First-principles data

| Formula | Space group | System | Method | Workfunction [eV] |
|---|---|---|---|---|
| cubic Hf2TcPd(110) surface | Fm-3m, no. 225 | - | r2SCAN+rVV10 | 4.42 |
| orthorhombic KRhCd3(001) surface | Imma, no. 74 | - | r2SCAN+rVV10 | 3.35 |
| Sc2Cu2Si3 | Cmcm | (010) surface | r2SCAN meta-GGA | 4.58 |
| orthorhombic MnAl2Ge(130) surface | Cmcm, no. 63 | - | r2SCAN meta-GGA | 4.33 |
| tetragonal CaAg6Ga2(102) surface | P4/mmm, no. 123 | - | r2SCAN meta-GGA | 4.03 |
| ScNiB4 | Pbam | (211) surface, no spin | r2SCAN meta-GGA | 4.44 |
| orthorhombic Sm2Cd3Sn3(111) surface | Pmmm, no. 47 | - | r2SCAN+rVV10 | 3.84 |
| CoNiAl2 | P4/mmm | (110) surface | r2SCAN meta-GGA | 4.91 |
| orthorhombic Hf3Se(010) surface | Cmcm, no. 63 | - | r2SCAN meta-GGA | 3.89 |
| tetragonal Nd2CdSb4(112) surface | P-4m2, no. 115 | - | r2SCAN+rVV10 | 4.48 |
| Cr4Re | I4/m | (210) surface | r2SCAN meta-GGA | 4.56 |
| cubic ScRu2Sb(210) surface | Fm-3m, no. 225 | - | r2SCAN meta-GGA | 3.73 |
| hexagonal Ti5Si3C(10-12) surface | P63/mcm, no. 193 | - | DFT (PBEsol) | 4.07 |
| orthorhombic TiTa6W5(123) surface | Immm, no. 71 | - | r2SCAN+rVV10 | 4.92 |
| rhombohedral Mg2Ni3P(02-21) surface | R-3m, no. 166 | NM calculation | r2SCAN meta-GGA | 4.29 |
| Fe3Co | P4/mmm | (112) surface | r2SCAN meta-GGA | 4.23 |
| orthorhombic Zr5Si4(010) surface | Pnma, no. 62 | - | r2SCAN meta-GGA | 4.91 |
| orthorhombic Tb2AgSi3(111) surface | Fmmm, no. 69 | - | r2SCAN meta-GGA | 4.05 |
| TmAuGa2 | Cmcm | (021) surface | r2SCAN meta-GGA | 3.44 |
| ScFeGa5 | P4/mmm | (113) surface | r2SCAN meta-GGA | 4.21 |
| Hf5Al3C | P63/mcm | (21-30) surface | r2SCAN meta-GGA | 4.55 |
| antiperovskite Sr3PbO(211) surface | - | - | r2SCAN+rVV10 | 2.30 |
| CsCl-type MgPd(110) surface | Pm-3m, no. 221 | - | r2SCAN meta-GGA | 4.12 |
| rhombohedral Hf2NiAl3(11-23) surface | R-3m, no. 166 | - | r2SCAN meta-GGA | 4.10 |